Simulation summary

PBEsol predicts that SrC$_2$ (P2) has a modulus of elasticity in shear of 21 GPa and an elastic modulus (E) of 57 GPa. r2SCAN gives Ba$_4$Ni$_2$O$_7$ (C2/m) a modulus of elasticity in shear of 44 GPa and an elastic modulus (E) of 115 GPa. r2SCAN gives CsAgBr2 (Cmcm) a modulus of elasticity in shear of 7 GPa and an elastic modulus (E) of 19 GPa. r2SCAN predicts that K3ZrSeBrF4 (I4mm) has a modulus of elasticity in shear of 10 GPa and an elastic modulus (E) of 26 GPa. r2SCAN gives Mn$_2$NbSi (Fm-3m) a modulus of elasticity in shear of 50 GPa and an elastic modulus (E) of 133 GPa. PBEsol gives TiMn$_2$GaC$_2$ (P6$_3$/mmc) a modulus of elasticity in shear of 113 GPa and an elastic modulus (E) of 286 GPa. r2SCAN gives Ni$_7$Fe$_2$Si$_3$O$_{16}$ (R3m) a modulus of elasticity in shear of 93 GPa and an elastic modulus (E) of 244 GPa. r²SCAN+U gives LiAlMo$_4$O$_8$ (Pmc2$_1$) a modulus of elasticity in shear of 64 GPa and an elastic modulus (E) of 170 GPa.